Computed values

Y₅LaAs₅P [No. 8]
functional: PET-MAD-S 1.6 (machine-learned potential)
formation energy from the elements: -1.83 eV atom⁻¹

TiSi₇C₈ [No. 8], neutral C-on-Si antisite (C_Si) (site 5 of 7), 64-atom simulation cell
functional: HSE06
mean radial displacement of the defect's first coordination shell (positive outward): -0.222 Å
displacement d_max of the most displaced host atom: 0.224 Å

ordered Sb₂SSe₀.₅Te₁.₅ [No. 1], Br incorporated on the Se sublattice (Br_Se), sublattice concentration 1/4
functional: HSE06+D3(BJ)
calculated max. energy gap near EF: 0.700 eV
calculated energy gap between occupied and unoccupied states: 0.000 eV

Ni₄MnCr [No. 38]
functional: r2SCAN
remark: doubtful: it includes the strain energy of another functional's geometry
formation energy from the elements: 0.10 eV atom⁻¹

AgSrGe₃ [No. 107], neutral vacant Ag site (Va_Ag), 25-atom supercell, referenced to the pure elements
functional: PET-OMAD-S (machine-learned potential)
defect formation enthalpy ΔHf: 0.79 eV

ScLaSe₂(11-20) surface [No. 166], 7.9 Å thick film
functional: HSE06
calculated band gap: 0.00 eV

Fe₂ScBa₃O₉ [No. 164]
functional: r2SCAN
mean density of states in a window of roughly ±0.4 eV centred on EF: 0.185 states/eV per atom
highest spin moment of any atom: 2.983 Bohr magnetons

CdK₄P₂ [No. 166]
functional: r2SCAN
VRH shear modulus G: 8.84 GPa
aggregate Young's modulus Y (VRH): 22.77 GPa
single-crystal elastic constant C11: 31.73 GPa
single-crystal elastic constant C12: 10.80 GPa
single-crystal elastic constant C13: 8.32 GPa
single-crystal elastic constant C33: 43.62 GPa

EuRbS₂O₈ [No. 15], N incorporated on the O sublattice (N_O) (site 2 of 4), sublattice concentration 1/32
functional: PBEsol
lattice parameter a: 13.59 Å
lattice parameter b: 5.430 Å
c-axis lattice parameter: 9.540 Å
mean distance between the dopant and the closest atom: 1.591 Å
relative variation of the volume per atom: 1.105 %

IrRu₂Si₃(101) surface [No. 123], 8.4 Å thick film
functional: mBEEF
mean density of states in a window of roughly ±0.2 eV centred on EF: 0.390 states/eV per atom

Se [No. 221]
functional: r2SCAN
bulk modulus B0: 78 GPa
measured: Se (phase not stated): bulk modulus 9.1 GPa (298 K, isothermal)

Cu2ZnSiSe2Te2 [C2], As substituting for Te, 1 in 12
functional: r2SCAN
ΔE_sub: 0.51 eV